Task: estimate the r2SCAN+rVV10 result for ScO(OH) in Cmc21.
Answer: theoretical difference between the minimum direct gap and the fundamental band gap of the freestanding monolayer 0.00 eV, single-layer E_vac − E_VBM (E_vac − EF for a metal) 5.47 eV, vacuum level offset ΔE_vac between the two sides of an isolated layer 0.00 eV, theoretical bandgap difference ΔEg (isolated layer minus bulk crystal) -0.26 eV and 2D magnetization M2D of a freestanding layer 0 μB per nm²

Task: estimate the r2SCAN+rVV10 result for tetragonal bismuth oxide bromide in P4/nmm.
Answer: theoretical difference between the minimum direct gap and the fundamental band gap of the freestanding monolayer 0.56 eV, single-layer E_vac − E_VBM (E_vac − EF for a metal) 7.56 eV, vacuum level offset ΔE_vac between the two sides of an isolated layer 0.00 eV, theoretical bandgap difference ΔEg (isolated layer minus bulk crystal) 0.34 eV and 2D magnetization M2D of a freestanding layer 0 μB per nm²

Q: What does r2SCAN+D3 give for trigonal CuNCl in P-3m1?
A: The theoretical difference between the minimum direct gap and the fundamental band gap of the freestanding monolayer is 0.56 eV, the single-layer E_vac − E_VBM (E_vac − EF for a metal) is 6.51 eV, the vacuum level offset ΔE_vac between the two sides of an isolated layer is 0.00 eV, the theoretical bandgap difference ΔEg (isolated layer minus bulk crystal) is 0.05 eV and the 2D magnetization M2D of a freestanding layer is 0 μB per nm².

Task: estimate the r2SCAN+D4 result for rhombohedral WTe2 (tungsten ditelluride) in R3m.
Answer: theoretical difference between the minimum direct gap and the fundamental band gap of the freestanding monolayer 0.00 eV, single-layer E_vac − E_VBM (E_vac − EF for a metal) 4.84 eV, vacuum level offset ΔE_vac between the two sides of an isolated layer 0.00 eV, theoretical bandgap difference ΔEg (isolated layer minus bulk crystal) 0.05 eV and 2D magnetization M2D of a freestanding layer 0 μB per nm²

Q: What does r2SCAN+D4 give for rhombohedral Y2H5Cl in R3m?
A: The theoretical difference between the minimum direct gap and the fundamental band gap of the freestanding monolayer is 0.90 eV, the single-layer E_vac − E_VBM (E_vac − EF for a metal) is 4.78 eV, the vacuum level offset ΔE_vac between the two sides of an isolated layer is 1.04 eV, the theoretical bandgap difference ΔEg (isolated layer minus bulk crystal) is -0.03 eV and the 2D magnetization M2D of a freestanding layer is 0 μB per nm².

Q: What does r2SCAN+rVV10 give for trigonal PtTe2 (platinum ditelluride) in P-3m1?
A: The theoretical difference between the minimum direct gap and the fundamental band gap of the freestanding monolayer is 0.55 eV, the single-layer E_vac − E_VBM (E_vac − EF for a metal) is 4.91 eV, the vacuum level offset ΔE_vac between the two sides of an isolated layer is 0.00 eV, the theoretical bandgap difference ΔEg (isolated layer minus bulk crystal) is 0.78 eV and the 2D magnetization M2D of a freestanding layer is 0 μB per nm².

Q: What does rev-vdW-DF2 give for tetragonal GeS2 (germanium disulfide) in P42/nmc?
A: The theoretical difference between the minimum direct gap and the fundamental band gap of the freestanding monolayer is 0.24 eV, the single-layer E_vac − E_VBM (E_vac − EF for a metal) is 5.78 eV, the vacuum level offset ΔE_vac between the two sides of an isolated layer is 0.00 eV, the theoretical bandgap difference ΔEg (isolated layer minus bulk crystal) is 0.41 eV and the 2D magnetization M2D of a freestanding layer is 0 μB per nm².

Q: What does vdW-DF3-opt2 give for trigonal Mg4O3F2 in P-3m1?
A: The theoretical difference between the minimum direct gap and the fundamental band gap of the freestanding monolayer is 0.00 eV, the single-layer E_vac − E_VBM (E_vac − EF for a metal) is 7.89 eV, the vacuum level offset ΔE_vac between the two sides of an isolated layer is 0.00 eV, the theoretical bandgap difference ΔEg (isolated layer minus bulk crystal) is 0.15 eV and the 2D magnetization M2D of a freestanding layer is 0 μB per nm².

Q: What does optB86b-vdW give for 1T-tin diselenide in P-3m1?
A: The theoretical difference between the minimum direct gap and the fundamental band gap of the freestanding monolayer is 0.35 eV, the single-layer E_vac − E_VBM (E_vac − EF for a metal) is 6.11 eV, the vacuum level offset ΔE_vac between the two sides of an isolated layer is 0.00 eV, the theoretical bandgap difference ΔEg (isolated layer minus bulk crystal) is 0.37 eV and the 2D magnetization M2D of a freestanding layer is 0 μB per nm².

Q: What does r2SCAN+rVV10 give for monoclinic BeHCl in P21/c?
A: The theoretical difference between the minimum direct gap and the fundamental band gap of the freestanding monolayer is 0.00 eV, the single-layer E_vac − E_VBM (E_vac − EF for a metal) is 7.79 eV, the vacuum level offset ΔE_vac between the two sides of an isolated layer is 0.00 eV, the theoretical bandgap difference ΔEg (isolated layer minus bulk crystal) is 0.12 eV and the 2D magnetization M2D of a freestanding layer is 0 μB per nm².

Q: What does r2SCAN+rVV10 give for trigonal Si2O3Cl2 in P321?
A: The theoretical difference between the minimum direct gap and the fundamental band gap of the freestanding monolayer is 0.00 eV, the single-layer E_vac − E_VBM (E_vac − EF for a metal) is 8.48 eV, the vacuum level offset ΔE_vac between the two sides of an isolated layer is 0.00 eV, the theoretical bandgap difference ΔEg (isolated layer minus bulk crystal) is 0.45 eV and the 2D magnetization M2D of a freestanding layer is 0 μB per nm².

Q: What does r2SCAN+rVV10 give for trigonal BiPoF in P3m1?
A: The theoretical difference between the minimum direct gap and the fundamental band gap of the freestanding monolayer is 0.00 eV, the single-layer E_vac − E_VBM (E_vac − EF for a metal) is 5.29 eV, the vacuum level offset ΔE_vac between the two sides of an isolated layer is 0.44 eV, the theoretical bandgap difference ΔEg (isolated layer minus bulk crystal) is 0.83 eV and the 2D magnetization M2D of a freestanding layer is 0 μB per nm².

Task: estimate the r2SCAN+D4 result for hexagonal AgI (silver iodide) in P63/mmc.
Answer: theoretical difference between the minimum direct gap and the fundamental band gap of the freestanding monolayer 0.00 eV, single-layer E_vac − E_VBM (E_vac − EF for a metal) 6.14 eV, vacuum level offset ΔE_vac between the two sides of an isolated layer 0.00 eV, theoretical bandgap difference ΔEg (isolated layer minus bulk crystal) 1.44 eV and 2D magnetization M2D of a freestanding layer 0 μB per nm²

Task: estimate the r2SCAN+D4 result for La2GeICl in R3m.
Answer: theoretical difference between the minimum direct gap and the fundamental band gap of the freestanding monolayer 0.05 eV, single-layer E_vac − E_VBM (E_vac − EF for a metal) 4.80 eV, vacuum level offset ΔE_vac between the two sides of an isolated layer 0.51 eV, theoretical bandgap difference ΔEg (isolated layer minus bulk crystal) 0.01 eV and 2D magnetization M2D of a freestanding layer 0 μB per nm²

Task: estimate the vdW-DF-cx result for trigonal SnSe (tin monoselenide) in P3m1.
Answer: theoretical difference between the minimum direct gap and the fundamental band gap of the freestanding monolayer 0.26 eV, single-layer E_vac − E_VBM (E_vac − EF for a metal) 5.90 eV, vacuum level offset ΔE_vac between the two sides of an isolated layer 0.76 eV, theoretical bandgap difference ΔEg (isolated layer minus bulk crystal) 2.25 eV and 2D magnetization M2D of a freestanding layer 0 μB per nm²

Q: What does r2SCAN+rVV10 give for rhombohedral NaNbCl6 (sodium hexachloroniobate) in R3?
A: The theoretical difference between the minimum direct gap and the fundamental band gap of the freestanding monolayer is 0.01 eV, the single-layer E_vac − E_VBM (E_vac − EF for a metal) is 8.28 eV, the vacuum level offset ΔE_vac between the two sides of an isolated layer is 0.00 eV, the theoretical bandgap difference ΔEg (isolated layer minus bulk crystal) is 0.12 eV and the 2D magnetization M2D of a freestanding layer is 0 μB per nm².

Task: estimate the vdW-DF-cx result for trigonal PdS2 (palladium disulfide) in P-3m1.
Answer: theoretical difference between the minimum direct gap and the fundamental band gap of the freestanding monolayer 0.25 eV, single-layer E_vac − E_VBM (E_vac − EF for a metal) 6.37 eV, vacuum level offset ΔE_vac between the two sides of an isolated layer 0.00 eV, theoretical bandgap difference ΔEg (isolated layer minus bulk crystal) 1.21 eV and 2D magnetization M2D of a freestanding layer 0 μB per nm²

Q: What does r2SCAN+rVV10 give for orthorhombic Li(NH3)Cl (lithium chloride monoammoniate) in Cmc21?
A: The theoretical difference between the minimum direct gap and the fundamental band gap of the freestanding monolayer is 0.00 eV, the single-layer E_vac − E_VBM (E_vac − EF for a metal) is 5.94 eV, the vacuum level offset ΔE_vac between the two sides of an isolated layer is 0.00 eV, the theoretical bandgap difference ΔEg (isolated layer minus bulk crystal) is -0.21 eV and the 2D magnetization M2D of a freestanding layer is 0 μB per nm².

Q: What does r2SCAN+D4 give for α-germanium telluride in R3m?
A: The theoretical difference between the minimum direct gap and the fundamental band gap of the freestanding monolayer is 0.36 eV, the single-layer E_vac − E_VBM (E_vac − EF for a metal) is 5.51 eV, the vacuum level offset ΔE_vac between the two sides of an isolated layer is 0.09 eV, the theoretical bandgap difference ΔEg (isolated layer minus bulk crystal) is 1.52 eV and the 2D magnetization M2D of a freestanding layer is 0 μB per nm².

Q: What does r2SCAN+rVV10 give for NbReO4Cl4 in Cm?
A: The theoretical difference between the minimum direct gap and the fundamental band gap of the freestanding monolayer is 0.01 eV, the single-layer E_vac − E_VBM (E_vac − EF for a metal) is 8.35 eV, the vacuum level offset ΔE_vac between the two sides of an isolated layer is 0.00 eV, the theoretical bandgap difference ΔEg (isolated layer minus bulk crystal) is 0.17 eV and the 2D magnetization M2D of a freestanding layer is 0 μB per nm².

Q: What does rev-vdW-DF2 give for orthorhombic GeNBr in Pca21?
A: The theoretical difference between the minimum direct gap and the fundamental band gap of the freestanding monolayer is 0.00 eV, the single-layer E_vac − E_VBM (E_vac − EF for a metal) is 6.93 eV, the vacuum level offset ΔE_vac between the two sides of an isolated layer is 0.00 eV, the theoretical bandgap difference ΔEg (isolated layer minus bulk crystal) is 0.30 eV and the 2D magnetization M2D of a freestanding layer is 0 μB per nm².

Task: estimate the r2SCAN+rVV10 result for AsTe2 in C2.
Answer: theoretical difference between the minimum direct gap and the fundamental band gap of the freestanding monolayer 0.33 eV, single-layer E_vac − E_VBM (E_vac − EF for a metal) 4.86 eV, vacuum level offset ΔE_vac between the two sides of an isolated layer 0.00 eV, theoretical bandgap difference ΔEg (isolated layer minus bulk crystal) 0.51 eV and 2D magnetization M2D of a freestanding layer 0 μB per nm²

Task: estimate the vdW-DF3-opt2 result for monoclinic Mg(OH)Cl (magnesium hydroxychloride) in P21/m.
Answer: theoretical difference between the minimum direct gap and the fundamental band gap of the freestanding monolayer 0.00 eV, single-layer E_vac − E_VBM (E_vac − EF for a metal) 6.68 eV, vacuum level offset ΔE_vac between the two sides of an isolated layer 0.00 eV, theoretical bandgap difference ΔEg (isolated layer minus bulk crystal) -0.39 eV and 2D magnetization M2D of a freestanding layer 0 μB per nm²

Task: estimate the optB86b-vdW result for trigonal ZrCu2Br6 in P-3.
Answer: theoretical difference between the minimum direct gap and the fundamental band gap of the freestanding monolayer 0.17 eV, single-layer E_vac − E_VBM (E_vac − EF for a metal) 5.88 eV, vacuum level offset ΔE_vac between the two sides of an isolated layer 0.00 eV, theoretical bandgap difference ΔEg (isolated layer minus bulk crystal) 0.01 eV and 2D magnetization M2D of a freestanding layer 0 μB per nm²